Computed values

[PBEsol ΔSCF on r2SCAN+rVV10 geometries] HfO2(001) (monoclinic, hydroxylated, bridging OH at 7.6 nm⁻²), surface Hf atom (bonded to 6 O, and to O of the adsorbate; 1.0 Å below the adsorbate-free surface's top heavy atom) beside the adsorbed product of the step O-Hf(NMe2)3* + H2O → O-Hf(NMe2)2(OH)* + HNMe2 (earlier: Hf(NMe2)4 binds at O-H and loses NMe2 as HNMe2), adsorbed at a surface density of 0.95 × 10¹⁴ per cm² (remark: its lab check passed, but had no case like this; its calibration, in a metal, may not carry over; the product may have lower forms; less sure for a transition metal in a compound): core-level Hf 4f7/2 binding energy (from the vacuum level of the adsorbate-free surface, calibrated to one measured line) = 20.93 eV
[optB88-vdW on rev-vdW-DF2 geometries] H/Si(110) (1 ML, on-top sites), ordered monolayer of the alkyne C6H10 (Si-H* + R-C≡CH → Si-CH=CHR*, R = butyl), packing density 4.79 molecules/nm², 2 per supercell (remark: this kind of calculation missed its lab check; such changes were mostly too negative): change in work function on coating (the step in the vacuum level, with no band bending) = -1.08 eV
[rev-vdW-DF2] hydroxylated α-Al2O3(0001) slab bearing 15.3 bridging OH per square nanometer of surface, band of the Hf-O stretch of O bonded to two Al and Hf (mixed with the Al-O stretch of O bonded to two Al and Hf; one mode per cell) at the reacting site after the step O-HfCl3* + H2O → O-HfCl2(OH)* + HCl (earlier: HfCl4 binds at O-H and loses Cl as HCl), 1.4 nm² surface cell (remark: not checked against measurements; the product may have lower forms): infrared intensity (per cell, field normal to the surface) = 100 km/mol
[PBEsol] Sb grain-boundary diffusion in the Σ = 11 (113)[1-10] symmetric tilt GB of FCC Rh (remark: the same calculation in r2SCAN missed its lab check): migration barrier of the pair of substitutional Sb and a vacancy on Rh sites (along [1-10]) = 1.32 eV, migration barrier of the pair of substitutional Sb and a vacancy on Rh sites (along [33-2]) = 2.24 eV
[HISS] α-quartz silica, (Zr_{Si} + v_{Si}) complex, M_tot = 0 μ_B at q = -2, M_tot = 1 μ_B at q = -3, metastable state at q = -2 (remark: it has rearranged away from the named sites; the same atoms are lower as another defect; a lower electronic state was found; one charge is never the lowest (negative U); an unsure charge correction; such values missed their lab check): vertical photoionization energy (electron release from charge -3) = 7.18 eV, vertical emission energy if radiative (hole capture at charge -3) = 1.79 eV
[r²SCAN] wurtzite GaN (P63mc), Cd on Ga's site next to interstitial F, charge -1, C1 but nearly Cs symmetry, local vibrational mode: the 7th highest of 8, in a phonon gap (remark: its lab check passed, but had no case like this): harmonic wavenumber = 398 cm-1, harmonic wavenumber (¹⁵N in place of ¹⁴N at an N 2.27 Å from the defect's F) = 392 cm-1